Simulation summary

Q: What does r²SCAN+D3(BJ) give for rhombohedral Al$_{6}$MoO$_{12}$ (R$\bar{3}$)?
A: The computed VBM–CBM gap is 2.8 eV.

Q: What does PBEsol give for orthorhombic TiV$_{2}$Ta$_{3}$Ge$_{3}$ (Amm2)?
A: The density of electronic states g(E) within roughly 0.2 eV on either side of the Fermi level is 0.862 states/eV per atom, the near-E$_{F}$ spin polarization is 19.05 % and the largest on-site spin moment is 0.803 μB.

Task: estimate the HSE06 result for monoclinic Ba$_{5}$BiSbO$_{2}$ (Cm).
Answer: computed VBM–CBM gap 1.5 eV

Q: What does revTPSS give for trigonal ordered In$_{0.5}$Al$_{0.5}$P$_{0.5}$Sb$_{0.5}$ (P3m1)?
A: The density of electronic states g(E) within roughly 0.2 eV on either side of the Fermi level is 0.064 states/eV per atom.

Task: estimate the TPSS result for cubic Heusler Ni$_{2}$MnGa.
Answer: mean atomic volume 12 Å^3/atom

Q: What does PBEsol give for tetragonal TaTiCoIn (P4mm) (fixed HfTiCoIn cell)?
A: The density of electronic states g(E) within roughly 0.2 eV on either side of the Fermi level is 0.926 states/eV per atom, the average Fermi velocity is 2.416 10⁵ m/s, the near-E$_{F}$ spin polarization is -4.01 %, the largest on-site spin moment is 0.841 μB, the MAE (positive for easy axis) is 0.062 meV atom⁻¹ and the MAE per unit volume (positive for easy-axis anisotropy) is 0.592 MJ/m³.

Task: estimate the PET-OMat-S (machine-learned potential) result for rhombohedral Zr$_{2}$W$_{3}$Cr (R$\bar{3}$m).
Answer: enthalpy of formation -0.1 eV/atom

Q: What does PBEsol give for monoclinic Pb$_{2}$Sn$_{3}$O$_{8}$ (C2/m)?
A: The K$_{0}$ is 80 GPa.

Task: estimate the SevenNet-l3i5 (machine-learned potential) result for trigonal PbHgS$_{2}$ (P3m1) (under an applied pressure of 2 GPa).
Answer: mean atomic volume 30 Å^3/atom

Q: What does r²SCAN give for KVN2 (Fd-3m)?
A: The mean atomic volume is 17 Å^3/atom.

Task: estimate the LDA result for tetragonal Nb$_{5}$Se$_{4}$ (I4/m) (remark: doubtful: it includes the strain energy of another functional's geometry).
Answer: enthalpy of formation -0.7 eV/atom

Task: estimate the MACE-MPA-0 (machine-learned potential) result for tetragonal Mn$_{4}$Fe$_{3}$Ni (I4/mmm).
Answer: wavenumber of the lowest-lying optical phonon at the Brillouin zone centre (negative if imaginary) 128.4 cm^-1